First-principles data

| crystal | symmetry | functional | remark | bulk modulus [GPa] |
|---|---|---|---|---|
| BaCu₂Sn₂Y | #164 | PET-MAD-S 1.6 (machine-learned potential) | - | 54 |
| Cl₃LiSn | #6 | PBEsol | - | 13 |
| Co₉CuSn₂ | #164 | MACE-MPA-0 (machine-learned potential) | - | 181 |
| MgMo₅Te₈ | #216 | MACE-MPA-0 (machine-learned potential) | - | 78 |
| Al₂Co₈MoW | #156 | r2SCAN | doubtful | 194 |
| MnN₄PZn₂ | #38 | r2SCAN | - | 190 |
| C₄Cr₂NbTa | #10 | r2SCAN | - | 264 |
| Cs₂F₆KMo | #225 | HSE06 | - | 34 |
| Cu₂HfK₂S₄ | #12 | PET-OMat-S (machine-learned potential) | - | 44 |
| C15 NbCo2 | Fd-3m | vdW-DF | - | 220 |
| TaNb2W4Cr | R-3m | MACE-MPA-0 (machine-learned potential) | - | 283 |
| LiNaO₄PTl | #82 | MACE-MPA-0 (machine-learned potential) | - | 53 |